DFT results

Calculations on CoIn2TeO8 (Cmmm) (at a temperature of 600 K) with r²SCAN+U yield a κ_lat (a axis) of 5.5 W/m-K, a lattice thermal conductivity along [010] of 3.8 W/m-K and a lattice thermal conductivity along the c axis of 5.0 W/m-K. With r²SCAN+U, we obtain for La2CoTiO6 (P21/c) (at 300 K) a κ_lat (a axis) of 4.2 W/m-K, a lattice thermal conductivity along [010] of 3.2 W/m-K and a lattice thermal conductivity along the c axis of 4.3 W/m-K.